crystal; system; functional; remark; isotropic ⁶⁹Ga hyperfine coupling a [MHz]; axial ⁶⁹Ga hyperfine coupling b (A∥ = a + 2b) [MHz]
hexagonal GaN; Ca_Ga-Ca_Ga pair, charge -1, spin 1/2, about Cs symmetry, nucleus: Ga with 4 N at 1.94 to 1.96 Å, 3.36 Å from the atom with the most spin; DD-PBE0 on HSE06 geometries; the isotropic part lacks core polarization; -9.70; 0.46
zinc-blende GaP; Zn_Ga-Zn_Ga pair, charge -1, spin 1/2, about C2v symmetry, nucleus: Ga with 4 P at 2.34 to 2.37 Å, 4.5 Å from the atom with the most spin, mean of 4 alike; DD-PBE0 on HSE06 geometries; "probably depends on the cell's size; the isotropic part lacks core polarization"; -15.5; -0.49